Computed values

crystal	space group	system	functional	remark	result
amorphous InGaZnO4 with 6.9 OH per nm²	-	band of the Si-H stretch of SiH2 bonded to N and O (the lower in wavenumber of 2 such; one mode per cell) at the reacting site before the step O-SiH2(NHtBu)* + H2O → O-SiH2(OH)* + tBuNH2 (earlier: SiH2(NHtBu)2 binds at O-H and loses NHtBu as tBuNH2), 1.2 nm² cell	DFT (PBEsol)	one small patch, and a learned potential made the glass	average length of the bonds undergoing the stretching vibration 1.504 angstrom
zinc-blende ZnS	F4̄3m	chromium incorporated on the zinc sublattice (CrZn), total magnetic moment 4 μB for q = 0 and 5 μB for q = -1	HSE06 hybrid DFT	-	mass-weighted displacement ΔQ between charge states 0 and -1 2.26 amu^½ Å; peak atomic displacement for the 0/-1 charge-state pair 0.10 angstrom
amorphous In-Zn-O with In:Zn = 2:1	-	O atom (bonded to 4 In at 2.11 to 2.30 Å), melt-quench model no. 3, without defects	r2SCAN meta-GGA	such values missed their lab check; a learned potential made the glass	C_Q(¹⁷O) 1.94 MHz; asymmetry η_Q of the quadrupole coupling tensor 0.14
alpha-gallium mononitride	-	cadmium-zinc pair (CdGa–ZnGa), charge -1, spin 1/2, about C1 symmetry, nucleus: Zn with 4 N at 2.00 to 2.02 Å, part of the defect, 2.01 Å from the atom with the most spin	DD-PBE0 on HSE06 geometries	-	zinc-67 nuclear quadrupole coupling constant (NQCC) 17.0 MHz; integrated spin magnetization in the atom's Voronoi volume 0.028 electrons